First-principles data

hydroxylated α-cristobalite SiO₂(101) (4.9 OH/nm², single silanols), etch step (*NH)(*O)2SiF + HF(g) + H2O(g) → (*NH)(*O)SiF2 + *OH + H2O(g) (HF breaking the Si-O back bond, with H2O as the proton's relay; NH in place of one of the site's O neighbours), in-plane cell area of 1.63 nm² by RPBE//r²SCAN+rVV10 (remark: not checked against measurements; a better way to the gas may need less) => desorption energy of the gaseous product 0.35 eV
stepped Cl-covered Si(001)-(2×1) with SB steps of the rebonded type, reaction Si2H6(g) + Cl* → SiH3* + SiH3Cl(g) (exchange with a surface group; the two bonds swap partners) at a surface Si atom that is rebonded to a step, surface supercell of 4.73 nm² by HSE06-D3(BJ)//r²SCAN+rVV10 (remark: not checked against measurements; includes a rearrangement after desorption; other bonds change too; the product isn't quite the equation's) => desorption energy of the gaseous product -1.66 eV